DFT results

ZrAl4C4 (space group P-3m1), (0001) surface
functional: r²SCAN
adsorption energy of the undissociated CH4 molecule with the r²SCAN meta-GGA: -0.06 eV